Computed values

r2SCAN+rVV10 gives ZrSc2Y2P3 in P21/m a ΔH_f of -1.31 eV per atom. DFT-r2SCAN gives Ta2Mo2C3 in I4/mmm a ΔH_f of -0.42 eV per atom. r2SCAN+rVV10 gives RuTeS in Pmn21 a ΔH_f of -0.47 eV per atom. DFT-r2SCAN predicts that AgF in P63/mmc has a ΔH_f of -1.16 eV per atom. Experimentally, AgF (fluorargyrite) has a formation enthalpy of -48.9 kcal/mol (298 K). DFT-r2SCAN gives PtSr3Te4 in C2/m a ΔH_f of -1.59 eV per atom. r2SCAN+U+rVV10 predicts that Pb3TiO4 in Pnma has a ΔH_f of -1.89 eV per atom. r2SCAN+rVV10 gives InZrSbO6 in P21 a ΔH_f of -2.43 eV per atom. DFT-HSE06 gives La2CuTiO6 in Pca21 a ΔH_f of -2.86 eV per atom. r2SCAN+rVV10 gives NdTlTe2 in R-3m a ΔH_f of -1.25 eV per atom. DFT-r2SCAN predicts that Fe2Mo3SiC in Fd-3m has a ΔH_f of -0.27 eV per atom. DFT-r2SCAN predicts that Al2ZnSrS5 in C2/m has a ΔH_f of -1.43 eV per atom. DFT-r2SCAN predicts that SiSe2O6 in P63mc has a ΔH_f of -1.27 eV per atom. DFT-r2SCAN gives IrFe3Y2 in R-3m a ΔH_f of -0.33 eV per atom. r2SCAN+rVV10 gives Y2MgTe4 in C222 (no spin) a ΔH_f of -1.48 eV per atom. r2SCAN+rVV10 predicts that ZnHfP in P4/nmm has a ΔH_f of -0.75 eV per atom. DFT-r2SCAN predicts that LaLuMg2 in Fm-3m has a ΔH_f of -0.08 eV per atom.